First-principles data

## CrAg8 (I4/mmm)
optB88-vdW results
remark: doubtful: it includes the strain energy of another functional's geometry
energy of formation: 0.13 eV per atom

## hexagonal Ni$_3$Al$_2$Bi (#187)
SevenNet-0 (machine-learned potential) results
shear modulus (Hill average): 35.11 GPa
Young's modulus (Hill average): 95.33 GPa
elastic constant C11: 166.8 GPa
elastic constant C12: 96.27 GPa
elastic constant C13: 68.48 GPa
elastic constant C33: 204.2 GPa